gaseous NiH(iPr-amd), name: (N,N'-diisopropylacetamidinato)hydridonickel by ωB97M-V//ωB97X-D3(BJ) → Ni 3d share of the extra electron's orbital in the relaxed anion 87 %, Ni 4s share of the extra electron's orbital in the relaxed anion 9 %, root-mean-square radius of the extra electron's orbital in the relaxed anion 1.0 Å